* Hg2SeTe2Zn (P3m1, No. 156), at a pressure of 6 GPa: DFT-r2SCAN ΔV/V0 -10.07 %